Simulation summary

According to DFT-PBEsol, intermetallic La$_2$AgPb (space group P4/mmm) (under 6 GPa pressure) has a mean Fermi velocity of 3.710 10⁵ m/s. According to DFT-PBEsol, hcp zinc (under 5 GPa pressure) (remark: doubtful) has a mean Fermi velocity of 14.52 10⁵ m/s. At the DFT-r2SCAN level, Mg2PdZn (space group P4/mmm) (remark: doubtful) shows a mean Fermi velocity of 10.13 10⁵ m/s. According to optB88-vdW, CuSnO$_2$ (copper tin oxide) (space group P4mm) has a mean Fermi velocity of 4.260 10⁵ m/s. According to DFT-PBE, SnSb (tin antimonide) (space group P4/mmm) (uniaxially strained by +1.5% along [110]) (remark: doubtful) has a mean Fermi velocity of 11.48 10⁵ m/s. According to rev-vdW-DF2, PtTe$_2$ (platinum ditelluride) (space group P$\bar{3}$m1) ((10$\bar{1}$0) biaxial strain, ε = -2%) (remark: doubtful) has a mean Fermi velocity of 5.204 10⁵ m/s. According to DFT (LDA), intermetallic Ni$_3$Pt (space group Pm$\bar{3}$m) (at the lattice parameters of Ni$_3$Fe) (remark: doubtful) has a mean Fermi velocity of 2.385 10⁵ m/s. According to r²SCAN+rVV10, HfCrN$_2$ (hafnium chromium nitride) (space group P$\bar{6}$m2) has a mean Fermi velocity of 1.617 10⁵ m/s. According to revTPSS, WMoN2 (space group Pmm2) (+2% uniaxial strain along [100], other dimensions held) has a mean Fermi velocity of 5.178 10⁵ m/s. At the RPBE level, MnSnNSb (space group P3m1) shows a mean Fermi velocity of 4.246 10⁵ m/s and a largest spin moment on one atom of 3.263 μB. At the DFT-PBEsol level, intermetallic AuNiPdSn (space group P3m1) (remark: doubtful) shows a mean Fermi velocity of 4.720 10⁵ m/s. At the DFT-PBE level, Heusler Co2FeGe (space group Fm-3m) shows a mean Fermi velocity of 2.952 10⁵ m/s and a largest spin moment on one atom of 2.869 μB.